DFT results

bismuth copper sulfide BiCuS2 (space group R-3m) by r2SCAN+rVV10 -> magnetization M 0.0 μB/atom
Li2GaBSe4 (space group I-4) by HSE06 -> magnetization M 0.0 μB/atom
strontium lanthanum bismuth oxide Sr2LaBiO6 (space group P21/c) by r2SCAN -> magnetization M 0.0 μB/atom
calcium perchlorate (space group I-4) by r2SCAN -> magnetization M 0.0 μB/atom